[r2SCAN with HSE06 band edges] tetragonal SrMgSbF (P4/nmm, #129), Co_Mg (remark: further charges may be stable): classical barrier to nonradiative capture (hole capture at charge -1) = 0.27 eV
[r2SCAN with HSE06 band edges] monoclinic ScWN3 (P2_1/m, #11), V_W (remark: further charges may be stable): classical barrier to nonradiative capture (hole capture at charge +1) = 0.30 eV
[r2SCAN with HSE06 band edges] rhombohedral RbSmO2 (R-3m, #166), O_i: classical barrier to nonradiative capture (hole capture at charge -2) = 0.53 eV
[DD-RSH-CAM] orthorhombic perovskite barium titanium oxide, V_O, 4e site (0.5, 0.24, 0.27) (remark: further charges may be stable; By its imaginary polar vibration the perfect crystal would distort at 0 K, and these numbers are for the undistorted form): classical barrier to nonradiative capture (hole capture at charge +1) = 1.25 eV, emission peak if radiative (hole capture at charge +1) = 2.59 eV
[r2SCAN with HSE06 band edges] monoclinic K3VO3S (P2_1/m, #11), F_O, 2e site (0.69, 0.25, 0.52): classical barrier to nonradiative capture (hole capture at charge 0) = 0.47 eV
[r2SCAN with HSE06 band edges] ZnZrNb2O8 (P2), Nb on Zr's site: classical barrier to nonradiative capture (hole capture at charge 0) = 4.60 eV
[r2SCAN+rVV10 with HSE06 band edges] AgVO3·H2O (Pnma), Cl on O's site, site 4c at 0.2 0.25 0.23 (remark: further charges may be stable): classical barrier to nonradiative capture (hole capture at charge 0) = 0.75 eV